Simulation summary

Calculations on an O atom (bonded to 2 In and 1 Ga; to 2 In and 2 Ga without the defect; 3.58 Å from the defect) at interstitial H (charge -1; as H on metal; nearest metals Zn at 1.7 Å, Zn at 1.7 Å, Ga at 2.6 Å, Ga at 3.0 Å and Zn at 3.6 Å) in amorphous 1:3:2 indium-gallium-zinc oxide with HSE06 on r²SCAN geometries (remark: such values missed their lab check; a learned potential made the glass; usually not the lowest form at this charge; the sign means little, as η is near 1) yield an oxygen-17 quadrupolar coupling C_Q of 3.92 MHz.

With HSE06 on r²SCAN geometries, we obtain for an O atom (bonded to 1 In and 3 Zn; 2.62 Å from the defect) at interstitial H (charge +1; as a hydroxyl; nearest metals Zn at 2.5 Å, Zn at 2.5 Å, Zn at 2.5 Å, In at 2.7 Å and In at 2.8 Å) in amorphous In-Zn oxide (In:Zn = 1:1) (remark: such values missed their lab check; a learned potential made the glass; includes a lasting rearrangement of the glass) an oxygen-17 quadrupolar coupling C_Q of 2.40 MHz.

Calculations on an O atom (bonded to 1 In and 2 Ga; 2.70 Å from the defect) at interstitial H (charge -1; as H on metal; nearest metals Ga at 1.6 Å, In at 2.1 Å, Ga at 3.0 Å, Ga at 3.1 Å and Ga at 3.4 Å) in amorphous In-Ga mixed oxide with a molar In-to-Ga ratio of 2:1 with LAK on r²SCAN geometries (remark: such values missed their lab check; a learned potential made the glass; usually not the lowest form at this charge) yield an oxygen-17 quadrupolar coupling C_Q of 3.73 MHz.

Calculations on an O atom (bonded to 1 Ga and 3 Zn; to 4 Zn without the defect; 3.56 Å from the defect) at an O vacancy (charge +2; the missing O was bonded to 1 Ga and 2 Zn; nearest metals Zn at 1.9 Å, Ga at 2.4 Å, Zn at 2.4 Å, Ga at 2.7 Å and Zn at 2.8 Å) in amorphous Ga-Zn mixed oxide with a molar Ga-to-Zn ratio of 1:1 with HSE06 on r²SCAN geometries (remark: such values missed their lab check; a learned potential made the glass) yield an oxygen-17 quadrupolar coupling C_Q of 3.40 MHz.